CaBiUO2 in I4mm by r2SCAN -> size of the Bi NMR quadrupolar coupling CQ 791 MHz, highest Bi NQR frequency 132 MHz, electric field gradient Vzz at O -1.31 ×10²¹ V/m², asymmetry parameter η of the O EFG tensor 0.38, size of the O NMR quadrupolar coupling CQ 0.810 MHz, highest O NQR frequency 0.237 MHz
C8H6BrN3O2 in P-1 by r²SCAN+rVV10 -> electron band mass 4.40 mₑ
Nb4V2Si5 in Ibam by r2SCAN -> mean Bader charge on niobium atoms 0.87 e, mean Bader charge on vanadium atoms 0.79 e, mean Bader charge on silicon atoms -1.01 e
Ti4RuAg in P4/mmm by r2SCAN -> spectral reflectance R(λ) at 450 nm 56 %, spectral reflectance R(λ) at 550 nm 59 %, spectral reflectance R(λ) at 633 nm 59 %, spectral reflectance R(λ) at 650 nm 58 %
Sr3Mn2MoO9 in P-3m1 by r²SCAN+U -> product of resistivity and electron mean free path along the least favourable axis 391 ×10⁻¹⁶ Ω m², spin polarization P of the electric current 100 %
C14H12N2O3S in P-1 by r²SCAN+rVV10 -> conduction-band effective mass at 27° from [10−1] 2.1 mₑ, conduction-band effective mass at 21° from [101] 3.5 mₑ, effective mass of electrons (12° from the normal to the a–c plane) 5.0 mₑ
YRhGe3 in I4mm by r2SCAN -> minimum rhodium–germanium bond distance d_min 2.36 Å, minimum yttrium–germanium bond distance d_min 3.15 Å
RbTl2CuBr5 in I4cm by r²SCAN+U+rVV10 -> formation energy -1.01 eV per atom
Sc3Rh2Sn in P4/mmm by r2SCAN -> Sc 3d orbital occupancy per atom 1.8, band center ε_3d − EF of occupied Sc states -2.51 eV, Rh 4d orbital occupancy per atom 8.4, band center ε_4d − EF of occupied Rh states -2.98 eV, Sn 5s orbital occupancy per atom 1.4, band center ε_5s − EF of occupied Sn states -7.75 eV
RhGe2Te2Se2 in C2/m by r²SCAN+rVV10 -> lightness in the CIE L*a*b* color space 73, redness (a*) 2, colour coordinate b* 4, CIELAB chroma C* 5
HfNi6Ga6 in Immm by r2SCAN -> Hf atomic magnetic moment μ(Hf) 0.03 Bohr magnetons
CoMn4O8 in C2/m by r²SCAN+U -> single-crystal elastic constant C44 33.4 GPa, single-crystal elastic constant C55 31.6 GPa, single-crystal elastic constant C66 104 GPa, single-crystal elastic constant C15 3.5 GPa, single-crystal elastic constant C25 2.3 GPa, single-crystal elastic constant C35 5.3 GPa
C12H10BrCuN6 in P-1 by r²SCAN+rVV10 -> single-crystal elastic constant C45 -2.5 GPa, single-crystal elastic constant C46 -1.1 GPa, single-crystal elastic constant C56 1.1 GPa
ZnNiF5 in C2/c by r²SCAN+U -> electron band mass 2.30 mₑ
La2CoRhO6 in P21/c by r²SCAN+U -> formation energy relative to the convex hull 0.0 meV atom⁻¹, volumetric mass density 7.16 g/cm³
Sc8RhAg2 in C2/m by r2SCAN -> formation energy -0.30 eV per atom